{"formula": "AuCuIrNi5", "sg": "Immm, #71", "xc": "GGA-PBEsol", "energy relative to the composition-weighted average of IrNi5Cu2 and IrNi5Au2 in their Immm forms [meV/atom]": 4.333}